First-principles data

amorphous Al2O3 surface bearing 7.2 OH groups per nm², reaction O-H* + MoO2Cl2 → O-MoO2Cl* + HCl at a full inhibitor layer of HCOOH (bound by HCOOH + OH* → CHO2* + H2O; 4.5 per nm²), in-plane cell area 1.11 nm²; r²SCAN+rVV10 (remark: not checked against measurements; an unconfirmed saddle; one patch of a glass that a learned potential made; the slab has a lower form); transition-state energy (relative to the separated reactants): 0.66 eV; activation barrier (from the adsorbed state): 1.67 eV
amorphous SiO2 surface bearing 4.1 OH groups per nm², reaction Mo(cht)(CO)3 → Mo(cht)(CO)2* + CO (Mo(cht)(CO)3 = tricarbonyl(cycloheptatriene)molybdenum) at a full inhibitor layer of bis(dimethylamino)dimethylsilane (bound by SiMe2(NMe2)2 + H* → SiC4H12N* + C2H7N; 2.1 per nm²), less one molecule per cell,, in-plane cell area 1.45 nm²; optB88-vdW//r²SCAN+rVV10 (remark: not checked against measurements; a lower path may exist; an unconfirmed saddle; one patch of a glass that a learned potential made; the reference layer relaxed to a lower form; the slab has a lower form); transition-state energy (relative to the separated reactants): 0.74 eV; activation barrier (from the adsorbed state): 1.78 eV; shift of the transition-state energy by the inhibitor (inhibited less uninhibited surface, each at its best site): 0.33 eV
clean (0001) surface of ruthenium, reaction [C4H7O]* + HfCp(NMe2)3 → NMe2* + [C4H7O]Hf(C5H5)(NMe2)2* (HfCp(NMe2)3 = (cyclopentadienyl)tris(dimethylamido)hafnium) at a full inhibitor layer of butanal (bound by butanal → C4H7O* + ½ H2; 3.8 per nm²), in-plane cell area 1.57 nm²; r²SCAN+rVV10 (remark: not checked against measurements; an unconfirmed saddle); transition-state energy (relative to the separated reactants): 1.79 eV; activation barrier (from the adsorbed state): 2.56 eV
a-Si3N4 with 4.3 NH2/nm² and 4.3 NH/nm², reaction [C5HF6O2]* + Ru(EtCp)2 → EtCp* + [C5HF6O2]Ru(EtCp) (Ru(EtCp)2 = bis(ethylcyclopentadienyl)ruthenium) at a full inhibitor layer of hexafluoroacetylacetone (enol) (bound by Hhfac + NH2* → C5HO2F6* + NH3; 1.7 per nm²), in-plane cell area 1.16 nm²; r²SCAN+rVV10 (remark: not checked against measurements; from a constrained structure, not a true saddle; its edge-sharing tetrahedra may be unusually reactive; one patch of a glass that a learned potential made; the slab has a lower form); transition-state energy (relative to the separated reactants): 4.49 eV; activation barrier (from the adsorbed state): 5.21 eV
Si(100)-(2×1):H with one H per dimer atom, reaction Si-H* + MoO2Cl2 → Si-MoO2Cl* + HCl at a full inhibitor layer of butylphosphonic acid (bound by BuPO3H2 + H* → PC4H10O3* + H2; 5.1 per nm²), less one molecule per cell,, in-plane cell area 1.18 nm²; HSE06-D3(BJ)//r²SCAN+rVV10 (remark: not checked against measurements; a higher saddle may lie on the way; from a constrained structure, not a true saddle; the true top may be higher); transition-state energy (relative to the separated reactants): 1.94 eV; activation barrier (from the adsorbed state): 2.91 eV; shift of the transition-state energy by the inhibitor (inhibited less uninhibited surface, each at its best site): 1.51 eV
amorphous HfO2 with 6.7 OH per nm², reaction [C2H3O2]* + Hf(NEtMe)4 → NEtMe* + [C2H3O2]Hf(NEtMe)3* (Hf(NEtMe)4 = tetrakis(ethylmethylamido)hafnium) at a full inhibitor layer of acetic acid (bound by AcOH + OH* → C2H3O2* + H2O; 6.7 per nm²), less one molecule per cell,, 1.19 nm² cell; r²SCAN+rVV10 (remark: not checked against measurements; an unconfirmed saddle; one patch of a glass that a learned potential made); transition-state energy (relative to the separated reactants): 0.94 eV
hydroxylated m-ZrO2(-111) with 4.5 bridging OH/nm², reaction O-H* + SiMe2(NMe2)2 → O-SiMe2(NMe2)* + HNMe2 (SiMe2(NMe2)2 = bis(dimethylamino)dimethylsilane), in-plane cell area 1.33 nm²; rev-vdW-DF2//r²SCAN+rVV10 (remark: r2SCAN+rVV10 missed its lab check on barriers); transition-state energy (relative to the separated reactants): -0.43 eV
clean (110) surface of tungsten, reaction Mo(NtBu)2(NMe2)2 → Mo(NtBu)2(NMe2)* + NMe2* (Mo(NtBu)2(NMe2)2 = bis(tert-butylimido)bis(dimethylamido)molybdenum) at a full inhibitor layer of pyridine (bound by pyridine → C5H4N* + ½ H2; 4.7 per nm²), less one molecule per cell,, in-plane cell area 1.48 nm²; r²SCAN+rVV10 (remark: not checked against measurements; from a constrained structure, not a true saddle); transition-state energy (relative to the separated reactants): 1.86 eV; activation barrier (from the adsorbed state): 3.08 eV; shift of the transition-state energy by the inhibitor (inhibited less uninhibited surface, each at its best site): 7.30 eV